formula, symmetry, case, method, remark, result
rhombohedral BaTiO₃, -, "point defect Pd_Ti, atoms exchanged with reservoirs of the pure elements", r2SCAN with HSE06 band edges, not checked against measurements, formation energy with the Fermi level at midgap 9.10 eV; ground-state defect charge for E_F − E_V = E_g/2 0.00 e
the reaction AlHCl* → AlH* + Cl* on Al-terminated Ni2Al3(10-11), -, -, rev-vdW-DF2, -, "d(Al–Cl) at the transition state for the bond being cleaved 2.76 angstrom; imaginary frequency of the transition state (magnitude, rigid slab) 49 1/cm; net atomic Bader charges summed over the adsorbate in the transition state -0.52 e; ZPE correction to the forward barrier -0.03 eV"
Ir interstitial in a-Y₂Si₂O₇, -, "q = +1, E_F = E_g/2 above the VBM, average of the lowest-energy sites of all cells", DD-PBE0 on r2SCAN geometries, not checked against measurements; a learned potential made the glass; the glass settled further in some cells, solution energy relative to a free Ir atom -3.42 eV
the aqueous cleavage of the Ga-N bond of GaF2(H2O)-NHGa(OH)2(H2O) (a cluster model of GaN) by H3PO4, -, "3 further explicit waters, etchant at 1 mol/L, a path on which the metal first binds the new group", ωB97M-V/C-PCM//B3LYP-D4, "this method missed its lab check; the metal has fewer neighbors than in many solids, so may react far more easily than its film; the metal may hold too few waters; ωB97M-V's barriers on metals are below measured ones; forms with a further bridge, which can be much lower, were left out", "overall free-energy barrier ΔG‡ (25 °C, largest climb from the reactants or any earlier minimum) 82.9 kJ mol⁻¹; base-10 logarithm of the per-bond Eyring rate in s⁻¹ at 25 °C and an etchant concentration of 1 mol L⁻¹ -1.7"
gas-phase dissociation PtCpMe3⁻ (rearranged) → PtCpMe2 + CH3⁻, -, -, ωB97M-V//ωB97X-D3(BJ), not checked against measurements, ΔE_diss(0 K) 2.46 eV
MgO, "Fm3̄m, cubic", "F_O-Ti_Mg, charge +1, spin 1, about C4v symmetry, nucleus: Ti with 5 O at 2.13 to 2.16 Å and 1 F at 2.24 Å, part of the defect and with the most spin", DD-PBE0 on HSE06 geometries, not checked against measurements, ⁴⁷Ti quadrupolar coupling constant -14.6 MHz
an O vacancy with added 2 F near the interface of amorphous SiO2 on amorphous InGaZnO4, -, 2.2 Å into the amorphous InGaZnO4 from interface 2, r2SCAN, one site in one model; the defect moves or rebonds away from this site; an unsure charge correction; a lower structure may be missing; not checked against measurements, "binding energy relative to 2 separated F interstitials 5.1 Å deep in amorphous InGaZnO₄ (positive for binding), with the Fermi level at the a-InGaZnO₄ VBM 2.34 eV"
isolated slab with 6 metal-atom layers built from bulk P21/c ZrO₂ in the (1̄11) orientation, -, "clean film with 1 Ba on the Zr sublattice and 1 O vacancy per cell (A = 44 Å²), Ba in the second-outermost cation layer", PBEsol on r2SCAN+rVV10 geometries, not checked against measurements, "solution energy per Ba, taking up rock-salt BaO and giving off monoclinic ZrO₂ 1.299 eV per Ba; change in the vacuum level difference across the slab relative to the undoped slab (surface closer to the dopants minus surface farther away) -0.37 eV"